* La4SnPTe2 in P2/m, neutral La vacancy (next to 2 P, 1 Sn and 3 Te), 32-atom cell: vdW-DF-cx electronic density of states near the Fermi level (within about 0.4 eV) 0.308 states/eV per atom
* ZrIrRhIn in I$\bar{4}$m2, $\mathrm{v_{Ir}}^{0}$ center, simulation box of 32 atoms: DFT-PBEsol electronic density of states near the Fermi level (within about 0.4 eV) 0.366 states/eV per atom
* YCuO$_{3}$ in Pnma: DFT-r2SCAN ΔE$_{f}$ -2.28 eV/atom
* L21 DyAu₂In(110) surface, t_film = 4.9 Å: DFT-PBEsol vacuum work function 3.61 eV
* Rb$_{2}$VBr$_{6}$ in Fm$\bar{3}$m, $\mathrm{Xe_{i}}^{0}$ center, pure-element reservoirs, 36-atom supercell: DFT-PBEsol E$_{form}$ 2.00 eV
* Cu$_{2}$PdSiTe$_{4}$ in I$\bar{4}$2m: DFT-PBEsol electronic density of states near the Fermi level (within about 0.4 eV) 0.524 states/eV per atom
* Rb$_{2}$H$_{2}$Te in C2/c, (010)-oriented surface, 5.9 Å thick: DFT-HSE06 calculated min. direct gap 2.750 eV
* 2H-MoSSe, two-dimensional (2D) nanosheet, 3-layer-thick film: HSE06@PBE calculated min. direct gap 0.799 eV
* Bi$_{3}$Sb$_{3}$Te$_{8}$ in C2/m: AM05 electronic density of states near the Fermi level (within about 0.4 eV) 0.385 states/eV per atom
* CuAgZnGeSe$_{4}$ in C2: DFT (LDA) (remark: doubtful: it includes the strain energy of another functional's geometry) mixing energy relative to Ag$_{2}$ZnGeSe$_{4}$ and Cu$_{2}$ZnGeSe$_{4}$ in the I$\bar{4}$2m structure 2.924 meV/atom
* MgFeC$_{2}$O$_{6}$ in R$\bar{3}$, $\mathrm{Cr_{Fe}}$ center, 1 of 4 replaced: DFT-PBEsol electronic density of states near the Fermi level (within about 0.4 eV) 0.335 states/eV per atom, degree of spin polarisation around E$_{F}$ -58.57 %, total spin magnetic moment of the cell 15.18 μ_B, maximum local spin moment 3.398 μ_B
* Zr2Pt3NiSi4 in P-4m2: DFT-HSE06 electronic density of states near the Fermi level (within about 0.4 eV) 0.240 states/eV per atom
* Sr$_{6}$AsP$_{2}$At$_{3}$ in C2/m: AM05 (remark: doubtful: it includes the strain energy of another functional's geometry) ΔE$_{f}$ -1.41 eV/atom
* Cu$_{5}$SbAs$_{2}$Se$_{8}$ in P1, distant dopant pair: HISS electronic density of states near the Fermi level (within about 0.4 eV) 0.298 states/eV per atom
* BaCu2Se2 in P-3m1, (11-20) surface, 4.2 Å film: DFT-PBEsol ionization potential 3.45 eV
* VPd2Ag in P4/mmm, (110) surface, 5.9 Å film: DFT-r2SCAN ⟨d$_{NN}$⟩ 2.622 Å, slab thickness d between the centres of the outermost atoms 4.150 Å, shortest interatomic distance d$_{min}$ 2.504 Å
* CaYSe$_{2}$F in P4/nmm: DFT-HSE06 calculated min. direct gap 0.679 eV
* HfZr$_{3}$N in Pm$\bar{3}$m, $\mathrm{v_{Hf}}^{0}$ center, pure-element reservoirs, 40-atom supercell: PET-OMAD-S (machine-learned potential) E$_{form}$ 1.80 eV
* AsP5 in Cm: r2SCAN-L (remark: doubtful: it includes the strain energy of another functional's geometry) ΔE$_{f}$ 0.03 eV/atom
* CaS$_{2}$C$_{2}$O$_{6}$F$_{6}$ in R$\bar{3}$, two-dimensional (2D) nanosheet, 2-layer-thick film: HSE06+D3 ⟨d$_{NN}$⟩ 1.440 Å, vertical distance between the top and bottom atoms 18.56 Å, mean interlayer d-spacing 10.51 Å
* Sn$_{5}$Ge$_{7}$ in P3, $\mathrm{In_{Ge}}$ center (next to 4 Sn), 1 of 21 replaced: r2SCAN+rVV10 electronic density of states near the Fermi level (within about 0.4 eV) 0.120 states/eV per atom
* SrAcO$_{2}$I in I4mm, $\mathrm{S_{I}}$ center, 1 of 5 replaced: DFT-HSE06 (remark: doubtful: it includes the strain energy of another functional's geometry) energy of substitution 2.57 eV
* In$_{3}$Au$_{3}$PdSn$_{2}$ in P3m1, $\mathrm{v_{In}}^{0}$ center (6-fold site), pure-element reservoirs, 36-atom supercell: DFT-PBEsol (remark: doubtful) E$_{form}$ 1.17 eV
* BiSb$_{3}$Se$_{4}$Te$_{2}$ in P1, $\mathrm{Sn_{Sb}}$ center (site 2 of 3), 1 of 9 replaced: r2SCAN+D3(BJ) calculated largest spacing between adjacent energy levels near the Fermi level 0.581 eV, calculated gap between the highest occupied and lowest unoccupied levels 0.000 eV